Calculated properties

When Bi6WO12 (#148) is calculated with DFT-HSE06, the calculated VBM–CBM gap is 3.42 eV.
When KCdPuTe3 (#63) is calculated with r2SCAN+rVV10, the Pu spin moment magnitude (with SOC) is 4.82 μB and the net spin magnetic moment including spin–orbit interaction is 4.87 μB per formula unit.
We ran DFT-r2SCAN on In5S7 (#12) and found that its E_f is -0.67 eV/atom.
We ran DFT-r2SCAN on BiInAl2S6 (#15) and found that its 6s orbital population per Bi atom (occupied states) is 2.0, its normalized first moment of the occupied Bi 6s projected density of states about the VBM is -9.77 eV, its 6p orbital population per Bi atom (occupied states) is 2.1, its 5s orbital population per In atom (occupied states) is 0.9, its normalized first moment of the occupied In 5s projected density of states about the VBM is -6.37 eV and its 5p orbital population per In atom (occupied states) is 1.5.
We ran DFT-r2SCAN on SrInAl (#62) and found that its average interband contribution to Im(ε) in the 800–2500 nm range is 26.
When Ba4TiIr2O10 (#36) is calculated with DFT-r2SCAN, the energy offset between the first and second valence bands is 0.00 eV.
We ran DFT-r2SCAN on Cd5(PO4)3Cl (P63/m) and found that its V_zz at the P nucleus is 1.05 ×10²¹ V/m², its P quadrupolar asymmetry parameter η_Q is 0.27, its V_zz at the Cl nucleus is -14.1 ×10²¹ V/m², its Cl quadrupolar asymmetry parameter η_Q is 0.00, its Cl NQCC (absolute value) is 27.9 MHz and its highest pure quadrupole resonance frequency of chlorine is 14.0 MHz.
We ran DFT-r2SCAN on AgNiSe3 (#12) and found that its magnetic moment is 0.00 Bohr magnetons per atom.
When SrAg2Au10 (Fmmm) is calculated with DFT-r2SCAN, the N(E_F) is 0.22 per eV per atom.
When Y2Zr3Ni2 (C2/m) is calculated with DFT-r2SCAN, the E_f is -0.20 eV/atom.
When Mg2(Se2O5)(SeO3) (#2) is calculated with DFT-HSE06, the calculated direct band gap is 5.23 eV and the calculated band-gap energy (incl. SOC) is 5.23 eV.
When Sm(CN2)Cl (P21/m) is calculated with DFT-HSE06 (remark: 4f levels left out), the calculated direct band gap is 4.90 eV.
We ran DFT-r2SCAN on VPt6Au (P4/mmm) and found that its d ln μ/d ln V of the magnetic moment μ is 3.18 and its K is 244 GPa.
We ran r2SCAN+rVV10 on Rb2PaSnTe4 (#10) and found that its J_s is 0.038 T.
We ran DFT-r2SCAN on TiV5C3 (C2/m) and found that its 3d orbital population per Ti atom (occupied states) is 2.9, its E_F-referenced center of mass of the occupied Ti 3d partial DOS is -2.47 eV, its 3d orbital population per V atom (occupied states) is 3.9, its E_F-referenced center of mass of the occupied V 3d partial DOS is -2.34 eV, its 2p orbital population per C atom (occupied states) is 3.4 and its E_F-referenced center of mass of the occupied C 2p partial DOS is -4.42 eV.
When RbAt2F (#123) is calculated with r2SCAN+rVV10, the mean Rb Bader volume is 28.7 Å3, the mean At Bader volume is 49.5 Å3 and the mean F Bader volume is 16.6 Å3.
When La2Rh (#62) is calculated with DFT-r2SCAN, the 5d orbital population per La atom (occupied states) is 2.2, the E_F-referenced center of mass of the occupied La 5d partial DOS is -1.79 eV, the 4f orbital population per La atom (occupied states) is 0.2, the E_F-referenced center of mass of the occupied La 4f partial DOS is -2.04 eV, the 4d orbital population per Rh atom (occupied states) is 8.2 and the E_F-referenced center of mass of the occupied Rh 4d partial DOS is -2.70 eV.
We ran r2SCAN+rVV10 on Ba2AlS4 (#11) and found that its elastic modulus c11 is 49.2 GPa, its elastic modulus c12 is 25.2 GPa, its elastic modulus c13 is 29.0 GPa, its elastic modulus c22 is 94.3 GPa, its elastic modulus c23 is 28.2 GPa and its elastic modulus c33 is 60.2 GPa.
We ran DFT-r2SCAN on Fe5Co2 (#2) and found that its ρλ figure of merit along the worst transport axis is 11.6 ×10⁻¹⁶ Ω m² and its spin polarisation of the current is 69 %.
When Co6InAs4 (#187) is calculated with DFT-r2SCAN, the V_zz at the In nucleus is -1.05 ×10²¹ V/m², the In quadrupolar asymmetry parameter η_Q is 0.03, the In NQCC (absolute value) is 19.5 MHz and the highest pure quadrupole resonance frequency of indium is 3.26 MHz.
We ran DFT-r2SCAN on ScTaPd6 (#123) and found that its lightness (L*) is 84, its redness (a*) is -4, its CIE 1976 b* coordinate is 1 and its C* is 4.
When Cs2AlBS4 (Fddd) is calculated with r2SCAN+rVV10, the mean net atomic charge of Cs from Bader analysis is 0.83 e, the mean net atomic charge of Al from Bader analysis is 2.34 e, the mean net atomic charge of B from Bader analysis is 1.53 e and the mean net atomic charge of S from Bader analysis is -1.39 e.
We ran DFT-HSE06 on Ag3AuS2 (#214) and found that its calculated direct band gap is 1.14 eV, its calculated band-gap energy (incl. SOC) is 1.16 eV and its calculated SOC-corrected minimum direct gap is 1.16 eV.
When CsCo2RhCl8 (#148) is calculated with r2SCAN+U+rVV10, the electron DOS effective mass is 9.5 m0, the N_C (300 K) is 7.3e+20 cm⁻³, the separation between the lowest conduction band and the next one of the same spin is 0.00 eV, the energy separation to the opposite-spin conduction band minimum is 0.13 eV, the hole effective mass m_h* is 5.7 m0 and the valence-band density-of-states effective mass is 10 m0.
When ScZr5Al2 (#55) is calculated with DFT-r2SCAN, the shortest Zr–Al distance is 3.07 angstrom, the shortest Zr–Zr distance is 3.08 angstrom and the shortest Sc–Al distance is 3.09 angstrom.
We ran DFT-r2SCAN on LiBa5GaN3F5 (#62) and found that its electron DOS effective mass is 3.8 m0, its N_C (300 K) is 1.9e+20 cm⁻³, its ΔE to next CB is 0.00 eV, its hole effective mass m_h* is 1.9 m0, its valence-band density-of-states effective mass is 2.9 m0 and its hole effective density of states (Nv) at room temperature is 1.2e+20 cm⁻³.
We ran DFT-r2SCAN on Ti5Ta4Nb2 (P-1) and found that its plasma frequency ω_p is 3.54 eV, its Fermi velocity v_F (rms) is 2.47 ×10⁵ m/s, its bulk resistivity × electron mean free path is 10.6 ×10⁻¹⁶ Ω m², its min. plasma freq. is 3.41 eV, its maximum Drude plasma frequency is 3.68 eV and its ρ_0λ along the best axis is 9.86 ×10⁻¹⁶ Ω m².
We ran r2SCAN+U on Cs4Pu3Si4O17 (#1) and found that its magnetic moment is 0.36 Bohr magnetons per atom.
We ran DFT-r2SCAN on Sr2BiPoO6 (#14) and found that its N(E_F) is 0.15 per eV per atom.
When Ni2CoTe3 (P21/m) is calculated with r2SCAN+rVV10, the μ_Co is 1.65 μB.
When Y2Rh2Ag (#127) is calculated with DFT-r2SCAN, the ε″ (interband, 3 eV) is 12 and the ε″ (interband, 5 eV) is 6.2.
When C17H12F4O (#2) is calculated with r2SCAN+rVV10, the energy offset between the first and second valence bands is 0.24 eV.